intermetallic CaZn [Cmcm, no. 63] by v2-sregTM => mean density of states in a window of roughly ±0.4 eV centred on EF 0.763 states/eV per atom